Calculated properties

* HfZrO4 [#7], (W_Hf + Y_Zr) complex, polar orthorhombic phase, Hf and Zr in alternate (001) planes, charge -1, spin 1, about C1 symmetry, nucleus: O with 1 W at 2.08 Å, 2 Zr at 2.14 to 2.25 Å and 1 Hf at 2.26 Å, 2.08 Å from the atom with the most spin: HSE06 hybrid DFT smallest-magnitude principal value of the ¹⁷O hyperfine tensor 0.01 MHz, ¹⁷O principal hyperfine coupling constant (middle by magnitude) -3.97 MHz, ¹⁷O A-tensor eigenvalue of largest magnitude 6.00 MHz, A_iso^core(¹⁷O) 1.66 MHz
* Si(100)-(2×1), with one H on each dimer atom, gain peak (mostly the antisymmetric deformation of CH3 bonded to N; the higher in wavenumber of 2 such) in the infrared difference spectrum (after less before, reacting groups only, field normal to the surface, 20 cm-1 line width) of the step Si-H* + Hf(NEtMe)4 → Si-Hf(NEtMe)3* + HNEtMe, 1.2 nm² cell: r2SCAN+rVV10 (remark: not checked against measurements; the product may have lower forms) increase in infrared intensity per cell (equivalent single line of the same height) 11 km/mol
* added La atom in a-MgSiO3, charge state 0, averaged over the lowest-energy site in each cell: r2SCAN meta-GGA (remark: a learned potential made the glass; charge or spin leaves the guest in some cells) Bader effective charge of La, positive for electron loss 2.09 e, net spin moment 1 μ_B
* o-HfO2 [#29], (C_O + Si_Hf) complex, charge +1, spin 1/2, on the O site with 4 Hf at a mean 2.18 Å, about C1 symmetry, nucleus: O with 3 Hf at 2.07 to 2.13 Å, 2.67 Å from the atom with the most spin: r2SCAN on HSE06 geometries (remark: the electron may be partly the host's own; in a test radical the isotropic part was over 25% off the all-electron value) isotropic hyperfine interaction with the oxygen-17 nucleus -22.4 MHz, axial component of the ¹⁷O hyperfine tensor, (A∥ − A_iso)/2 -5.19 MHz
* gaseous MoCl4(OEt), name: tetrachloro(ethoxo)molybdenum: binary-encounter-Bethe (BEB) theory on G0W0 levels//ωB97X-D3(BJ) (remark: not checked against measurements) σ_ion (total, electron impact, 10 eV) 0.0520 Å², σ_ion (total, electron impact, 12 eV) 0.746 Å², σ_ion (total, electron impact, 15 eV) 3.85 Å², σ_ion (total, electron impact, 20 eV) 10.0 Å², σ_ion (total, electron impact, 30 eV) 18.3 Å², σ_ion (total, electron impact, 50 eV) 24.9 Å²
* surface obtained by adding 7.6 F atoms per nm² to bare Mo(100), recoil ejection of MoF from the surface, MoF kicked as a unit along the outward surface normal, shared ligands included, bound by 9 Mo-Mo, 1 Mo-F and 1 F-Mo bonds, Mo 1.52 Å below the topmost atom, 0.79 nm² supercell, T = 0 K: r2SCAN meta-GGA mean Bader charge on the bonded F neighbors before the kick -0.67 e, mean Bader charge on the bonded Mo neighbors before the kick 0.21 e
* near-interfacial arsenic vacancy in the Al2O3/In0.5Ga0.5As(110) system, depth 5.0 Å into In0.5Ga0.5As from interface 1 (top In0.5Ga0.5As(110)/Al2O3 interface), bonded to 2 Ga and 2 In: HISS (remark: one site in one model; includes a wider rearrangement of the stack; not converged with the cell's size; the same calculation in HSE06 missed its lab check) effective Hubbard correlation energy U of the defect at charge -1 0.60 eV, effective Hubbard correlation energy U of the defect at charge -2 -0.22 eV
* amorphous oxide of In and Zn in the atomic ratio 1:2, Zn atom (bonded to 4 O; 3.64 Å from the defect) at interstitial H (charge +1; as a hydroxyl; nearest metals Zn at 2.4 Å, Zn at 2.5 Å, Zn at 2.6 Å, Zn at 2.7 Å and In at 2.7 Å): HSE06 on r2SCAN geometries (remark: such values missed their lab check; a learned potential made the glass) electric quadrupole interaction constant C_Q(⁶⁷Zn) 23.1 MHz
* oxygen vacancy (V_O) close to the interface between amorphous HfO2 and amorphous Al2O3, d = 0.9 Å from interface 1 into a-Al2O3, first shell 2 Al / 1 Hf: HISS (remark: one site in one model; a lower structure may be missing; the same calculation in HSE06 missed its lab check) effective Hubbard correlation energy U of the defect at charge +1 -0.57 eV
* freestanding (001)-oriented monoclinic HfO2 (P21/c) thin film with a thickness of 6 cation layers, p(2×1), clean surfaces, 2 Nd on Hf sites plus 1 O vacancy per 53 Å², dopants one cation layer below the surface: PBEsol on r2SCAN+rVV10 geometries (remark: not checked against measurements) ΔE_sol for host + hexagonal Nd2O3 → Nd-doped host + monoclinic HfO2 0.572 eV per Nd, change in the vacuum level difference across the slab relative to the undoped slab (surface closer to the dopants minus surface farther away) -0.95 eV
* In-Ga-Zn oxide (amorphous, 2:1:3 metal atomic ratio), O atom (bonded to 2 In and 1 Zn; 3.53 Å from the defect) at an O vacancy holding two H (charge 0; as two H on metals; the missing O was bonded to 4 In; nearest metals In at 2.2 Å, In at 2.3 Å, In at 2.4 Å, In at 2.8 Å and Zn at 3.0 Å): r2SCAN meta-GGA (remark: such values missed their lab check; a learned potential made the glass) ¹⁷O quadrupole coupling constant (C_Q) 3.94 MHz, η_Q 0.72
* gas-phase abstraction Si(CH3)3(N(CH3)2) + Br → Si(CH2)(CH3)2(N(CH3)2) + HBr: collision-limit rate theory on r2SCAN-D4//ωB97X-D3(BJ) (remark: no saddle was found, and the real rate may be far lower) log10 k_∞ at 100 °C (upper limit, k_∞ in cm³ molecule⁻¹ s⁻¹) -13.2, log10 k_∞ at 200 °C (upper limit, k_∞ in cm³ molecule⁻¹ s⁻¹) -12.0, log10 k_∞ at 300 °C (upper limit, k_∞ in cm³ molecule⁻¹ s⁻¹) -11.3, log10 k_∞ at 400 °C (upper limit, k_∞ in cm³ molecule⁻¹ s⁻¹) -10.7
* wurtzite ZnO [#186], (Na_Zn + S_O) complex, charge +1, C1 symmetry, local vibrational mode: the highest of 3 found about its light atoms, mainly a stretch of O-S: HSE06 at r2SCAN's lattice (remark: its lab check passed, but had no case like this) harmonic frequency 713 cm-1
* pristine Ni(111), ordered monolayer of the thiol C11H24OS (R-SH → RS* + ½ H2, R = 11-hydroxyundecyl), 1-molecule cell, 3.85 molecules/nm²: r2SCAN+rVV10 on rev-vdW-DF2 geometries (remark: this kind of calculation missed its lab check; such changes were mostly too negative) work function difference (coated minus uncoated) -1.44 eV
* α-cristobalite SiO2(101) surface with 4.9 single silanol groups per nm², O atom (in C4H13N2O3Si; bonded to 2 O) of the adsorbed product of the step O-SiH(NMe2)2* + O3 → O-Si(NMe2)2(OOOH)* (earlier: SiH(NMe2)3 binds at O-H and loses NMe2 as HNMe2), areal coverage of 0.61 per square nanometer: r2SCAN+rVV10 (remark: the product may have lower forms) shortest O–O bond length 1.41 Å, largest bond length d(O–O) 1.47 Å, vertical position with respect to the top non-H surface atom prior to adsorption 2.3 Å
* β-Si3N4(0001) (NH2: 6.0 nm⁻², NH: 6.0 nm⁻²), band of the skeletal bend at Ru bonded to six C and N (mixed with the skeletal bend at C bonded to O and Ru; skeletal bend at CH bonded to two C and Ru; one mode per cell) at the reacting site after the step Ru(chd)(CO)3 → Ru(chd)(CO)2* + CO (chd = 1,3-cyclohexadiene), computational cell 1.5 nm² in area: rev-vdW-DF2 (remark: not checked against measurements; the product may have lower forms; less sure, as it couples to atoms that were held) IR intensity per cell with the field normal to the surface 10 km/mol